Compound & Symmetry & Theory & Result \\
\hline
Nb3VCu8 & C2/m & r2SCAN & average distance d_avg from Nb to the 12 nearest atoms 2.680 Å; average distance d_avg from V to the 12 nearest atoms 2.629 Å \\
Hf₃Nb₃Pd₄Al₆ & Amm2, no. 38 & r2SCAN & average distance d_avg from Nb to the 12 nearest atoms 2.901 Å \\
NbV₃Cu₈ & C2/m, no. 12 & r2SCAN & average distance d_avg from Nb to the 12 nearest atoms 2.644 Å; average distance d_avg from V to the 12 nearest atoms 2.596 Å \\
ZrNb₇Ni & Imm2, no. 44 & r2SCAN & average distance d_avg from Nb to the 12 nearest atoms 2.972 Å \\
Ti2Nb4Ni9 & Cm & r2SCAN & average distance d_avg from Nb to the 12 nearest atoms 2.674 Å \\